Compound & Space group & System & Theory & Remark & Result \\
\hline
Ti₃TaSi₄ & Pmmm, #47 & neutral point defect Ta_Ti (site 2 of 3), 32-atom cell & LAK & - & mean density of states in a window of roughly ±0.4 eV centred on E_F 0.507 states/eV per atom \\
TaHfN₂ & P6̄m2, #187 & neutral point defect Hᵢ, 36-atom cell & DFT-PBE & - & mean density of states in a window of roughly ±0.4 eV centred on E_F 0.312 states/eV per atom \\
WNbSe₄ & P3̄m1, #164 & point defect Cr_W, 1 in 6 & TPSS & - & mean density of states in a window of roughly ±0.4 eV centred on E_F 0.408 states/eV per atom \\
Cu2OSe & P-4m2 & under -1.6% of biaxial strain in the (001) plane (on the ordered crystal's own axes) & DFT-PBE & - & mean density of states in a window of roughly ±0.4 eV centred on E_F 0.414 states/eV per atom \\
W2PtAl5 & P4/mmm & - & optB88-vdW & doubtful: the average over energy may be far from the value at the Fermi level itself, and can even change the other way & mean density of states in a window of roughly ±0.4 eV centred on E_F 0.497 states/eV per atom \\
FeCo & P4/mmm, #123 & neutral point defect V_Fe, under -3.6% of biaxial strain in the (001) plane, 32-atom cell & DFT-PBEsol & - & mean density of states in a window of roughly ±0.4 eV centred on E_F 0.762 states/eV per atom; electron spin polarization in an energy window around E_F -46.57 %; net spin magnetic moment per cell 66.68 μ_B; largest local magnetic moment (spin contribution) 2.684 μ_B \\
fluorite-type Ga₂Pt & Fm3̄m, #225 & neutral point defect Ptᵢ, 24-atom cell & revPBE & - & mean density of states in a window of roughly ±0.4 eV centred on E_F 0.386 states/eV per atom \\
Ga₄Cu₃Ba & P4/mmm, #123 & point defect Co_Cu (8-fold site), 16.7% Co & vdW-DF-cx & - & mean density of states in a window of roughly ±0.4 eV centred on E_F 0.515 states/eV per atom \\
ZrNbO4 & P-4m2 & neutral O vacancy (next to 2 Nb), 24-atom cell & DFT (LDA) & - & mean density of states in a window of roughly ±0.4 eV centred on E_F 0.359 states/eV per atom \\
Hf₆C₅ & C2/m, #12 & point defect Cl_C (site 3 of 3), 20% Cl & DFT-PBE & - & mean density of states in a window of roughly ±0.4 eV centred on E_F 0.316 states/eV per atom \\
Ir₃TeSe₅ & Cm, #8 & - & DFT-PBE & - & mean density of states in a window of roughly ±0.4 eV centred on E_F 0.243 states/eV per atom; mixing energy relative to IrTe₂ and IrSe₂ in the C2/m structure 0.272 meV per atom \\
NiVSi & F4̄3m, #216 & neutral point defect Ni_Si, 24-atom cell & DFT-PBE & doubtful & mean density of states in a window of roughly ±0.4 eV centred on E_F 0.779 states/eV per atom; electron spin polarization in an energy window around E_F 40.86 % \\
D023 ZrAl3 & I4/mmm & - & DFT (LDA) & - & mean density of states in a window of roughly ±0.4 eV centred on E_F 0.271 states/eV per atom \\
Al₁₂WNbTa₂ & Pmmm, #47 & neutral point defect V_Ta, 32-atom cell & r2SCAN+SOC & doubtful: the average over energy may be far from the value at the Fermi level itself, and can even change the other way & mean density of states in a window of roughly ±0.4 eV centred on E_F 0.242 states/eV per atom \\
Nb₃Ta₂ZrN₆ & Pm, #6 & - & DFT-PBEsol & - & mean density of states in a window of roughly ±0.4 eV centred on E_F 0.276 states/eV per atom \\
NaAu3 & Fm-3m & - & DFT-PBE & doubtful & mean density of states in a window of roughly ±0.4 eV centred on E_F 0.257 states/eV per atom \\
BaFeO3 & Pm-3m & - & DFT-PBEsol & - & mean density of states in a window of roughly ±0.4 eV centred on E_F 0.263 states/eV per atom; electron spin polarization in an energy window around E_F -22.00 %; largest local magnetic moment (spin contribution) 2.886 μ_B \\
NbTa₂N₃ & P3, #143 & neutral point defect V_N (next to 2 Nb and 3 Ta), 36-atom cell & DFT-PBEsol & - & mean density of states in a window of roughly ±0.4 eV centred on E_F 0.204 states/eV per atom \\
Os₃LuB₂ & P6/mmm, #191 & - & DFT-r2SCAN & - & mean density of states in a window of roughly ±0.4 eV centred on E_F 0.548 states/eV per atom \\
orthorhombic palladium disulfide & Pbca, #61 & point defect Br_S, 1 in 16 & DFT (LDA) & - & mean density of states in a window of roughly ±0.4 eV centred on E_F 0.287 states/eV per atom \\
ZnCuS₂ & P4̄m2, #115 & - & DFT-r2SCAN & - & mean density of states in a window of roughly ±0.4 eV centred on E_F 0.556 states/eV per atom \\
ordered Hf₀.₈Zr₀.₂N & I4/mmm, #139 & point defect O_N (next to 2 Hf and 4 Zr), 10% O & LAK & - & mean density of states in a window of roughly ±0.4 eV centred on E_F 0.310 states/eV per atom \\
Al₄ZrNa & Pm, #6 & point defect Hg_Al (site 1 of 4), 1 in 16 & DFT-PBEsol & - & mean density of states in a window of roughly ±0.4 eV centred on E_F 0.478 states/eV per atom \\
W₃NbSe₈ & Pmm2, #25 & neutral point defect Nb_W (site 1 of 3), 24-atom cell & rVV10 & - & mean density of states in a window of roughly ±0.4 eV centred on E_F 0.391 states/eV per atom \\
B2 NiGa & Pm-3m & Mn substituting for Ni, 1 in 16 & DFT-r2SCAN & - & mean density of states in a window of roughly ±0.4 eV centred on E_F 0.459 states/eV per atom; electron spin polarization in an energy window around E_F -4.61 %; largest local magnetic moment (spin contribution) 3.015 μ_B \\
MoTaS₃Te & P3m1, #156 & vanadium incorporated on the Ta sublattice, 1 in 4 & r2SCAN+D3(BJ)-ATM & - & mean density of states in a window of roughly ±0.4 eV centred on E_F 0.228 states/eV per atom; electron spin polarization in an energy window around E_F -6.25 %; net spin magnetic moment per cell 2.417 μ_B; largest local magnetic moment (spin contribution) 1.472 μ_B \\
W2MoSi6 & C2/m & As substituting for Si (next to 3 Mo, 5 Si and 2 W), 1 in 18 & DFT-PBE & - & mean density of states in a window of roughly ±0.4 eV centred on E_F 0.171 states/eV per atom \\
niobium disulfide (NbS₂) & - & 2D slab & GFN1-xTB (tight binding) & - & mean density of states in a window of roughly ±0.4 eV centred on E_F 0.903 states/eV per atom \\
zirconium nitride (ZrN) & Immm, #71 & - & rev-vdW-DF2 & - & mean density of states in a window of roughly ±0.4 eV centred on E_F 0.330 states/eV per atom \\
VZrC₂ & R3̄m, #166 & point defect Ta_V, 1 in 7 & DFT-r2SCAN & - & mean density of states in a window of roughly ±0.4 eV centred on E_F 0.393 states/eV per atom \\
Ag3Ga & Pm-3m & Zn substituting for Ga, 1 in 8 & DFT-PBEsol & doubtful & mean density of states in a window of roughly ±0.4 eV centred on E_F 0.335 states/eV per atom \\
Al₂NiNb & I4̄m2, #119 & point defect Ga_Al (site 2 of 2), 1 in 18 & DFT-PBEsol & - & mean density of states in a window of roughly ±0.4 eV centred on E_F 0.800 states/eV per atom \\